Simulation summary

Q: What does r2SCAN-D4//ωB97X-D3(BJ) give for the gas-phase reaction Si(CH3)3(N(CH3)2) + Si(NH2)(OSiH3)3 → Si(CH3)3(NHSi(OSiH3)3) + HN(CH3)2 (second reactant: a molecular model of an amino group on oxide; surface modeled: silicon oxynitride) (remark: not checked against measurements)?
A: The activation enthalpy at 298 K (from separated reactants, singlet path) is 94.7 kJ/mol.

Task: estimate the PBE0-D3(BJ) result for the gas-phase reaction ZnH(SiH3) → Zn + SiH4 (remark: not checked against measurements).
Answer: activation enthalpy at 298 K (one step) 253.9 kJ/mol and activation entropy at 298 K and 1 bar (one step) 10 J/(mol K)